Computed values

PET-OMat-S (machine-learned potential) gives Ni7Co (Fm-3m) (remark: without LO-TO splitting) a highest zone-center phonon frequency of 298 cm-1.